Computed values

formula, system, method, shortest Ta-Rh distance from the solute [Å], Bader charge of the Ta solute [e], Voronoi atomic volume of segregated Ta [Å^3]
Ta-doped Σ3 (112)[1-10] symmetric tilt grain boundary of fcc Rh, "site of lowest segregation energy, one solute atom per 0.71 nm²", r2SCAN, 2.66, 1.62, 13.8